Simulation summary

| Crystal | Space group | Theory | Bulk modulus B_0 [GPa] |
|---|---|---|---|
| ordered BeGeP0.5As1.5 | C2, no. 5 | MACE-MPA-0+D3(BJ) (machine-learned potential) | 91 |